Simulation summary

compound  space group  case  functional  result
Sc3MgC  Pm-3m  (111) surface  r2SCAN  workfunction 3.84 eV
Ba₂HfTiO₆  Fm3̄m, No. 225  -  r2SCAN  mean atomic volume 13.6 Å3/atom